hexagonal NdMn6Ge6 (neodymium manganese germanide) (No. 191)
functional: r2SCAN
remark: 4f moments left out; the magnetic order is undecided
net magnetization: 0.0 μ_B/atom

orthorhombic PbCuO2 (lead copper oxide) (No. 74)
functional: HSE06
net magnetization: 0.0 μ_B/atom

cubic Th-Al compound ThAl3 (No. 221)
functional: r2SCAN
net magnetization: 0.0 μ_B/atom

monoclinic Mg-Ag compound Mg5Ag9 (No. 8)
functional: r2SCAN
net magnetization: 0.0 μ_B/atom

trigonal Mn2Ga2S5 (manganese gallium sulfide) (No. 164)
functional: r2SCAN+rVV10
net magnetization: 0.0 μ_B/atom

hexagonal Be3AlN3 (beryllium aluminum nitride) (No. 194)
functional: r2SCAN
net magnetization: 0.0 μ_B/atom

monoclinic Ta-Ru-Rh compound Ta4Ru5Rh (No. 12)
functional: r2SCAN
net magnetization: 0.0 μ_B/atom

YCu (Pm-3m)
functional: r2SCAN
net magnetization: 0.0 μ_B/atom

monoclinic Co-Ni compound Co5Ni2 (No. 12)
functional: r2SCAN
net magnetization: 1.5 μ_B/atom

orthorhombic LaAlN2 (lanthanum aluminum nitride) (No. 62)
functional: r2SCAN
net magnetization: 0.0 μ_B/atom

rhombohedral KHf3O2N2 (No. 166)
functional: r2SCAN+rVV10
net magnetization: 0.0 μ_B/atom

orthorhombic ordered In0.4Ga0.6Sb0.6As0.4 (No. 44)
functional: r2SCAN+rVV10
net magnetization: 0.0 μ_B/atom

triclinic AuGa6Br6Cl5 (No. 1)
functional: rev-vdW-DF2
net magnetization: 0.0 μ_B/atom

Ca2Y2Se5 (R-3m)
functional: r2SCAN+rVV10
net magnetization: 0.0 μ_B/atom

monoclinic ordered Cs0.5Na2Li0.5Lu5O9 (No. 12)
functional: r2SCAN
net magnetization: 0.0 μ_B/atom

monoclinic Sc7HfV7O28(CO4) (No. 8)
functional: r2SCAN
net magnetization: 0.0 μ_B/atom